Simulation summary

1. Fddd RuGa2(010) on C2/m Lu2Si2O7(010): r2SCAN+rVV10 work of separation 1.15 J/m², shortest distance across 1.95 Å, interface dipole 2.33 eV